First-principles data

According to optB88-vdW//r2SCAN+rVV10, (cyclopentadienyl)tris(dimethylamido)hafnium adsorbed on a full inhibitor layer of (dimethylamino)trimethylsilane (bound by SiMe3(NMe2) + H* → SiC3H9* + C2H7N; 2.8 per nm²) on amorphous SiO2 with 4.1 OH per nm² (1.45 nm² cell) (remark: not checked against measurements; one patch of a glass that a learned potential made; the slab has a lower form) has a molecular adsorption energy (negative if bound) of -0.93 eV.